Computed values

## potassium pentaselenide (K$_{2}$Se$_{5}$) (C2/m, monoclinic), external pressure of 2 GPa
PBEsol results
remark: doubtful: the gap is so narrow that the bands may be inverted
mean electron mass: 0.17 electron masses

## rock-salt RbF (Fm-3m), +2% uniaxial strain along [001], other dimensions held
PBEsol results
mean electron mass: 0.47 electron masses

## ordered SrCd$_{0.5}$Zn$_{0.5}$OSe (P3m1, trigonal), same cell size and shape as Sr$_{2}$CdZnO$_{2}$S$_{2}$
PBEsol results
mean electron mass: 0.20 electron masses

## magnesium orthogermanate (Mg$_{2}$GeO$_{4}$) (C2/m, monoclinic), same cell size and shape as Mg$_{2}$SnO$_{4}$
LDA results
remark: doubtful: a control may not isolate what it is meant to, or may not be quite as described
mean electron mass: 0.32 electron masses

## PbZnTe$_{2}$ (R3m, rhombohedral), (0001) biaxial strain, ε$_{∥}$ = +2%, ε$_{⊥}$ = 0
rSCAN results
mean electron mass: 0.17 electron masses

## Li$_{6}$TaBiO$_{8}$ (Fmm2, orthorhombic)
PBEsol results
mean electron mass: 0.96 electron masses

## ordered Cd$_{0.5}$Hg$_{0.5}$S (Pna2$_{1}$, orthorhombic), -0.75% (001) biaxial strain
HSE06 results
mean electron mass: 0.12 electron masses

## MgO2 (Pa-3)
PBEsol results
mean electron mass: 1.91 electron masses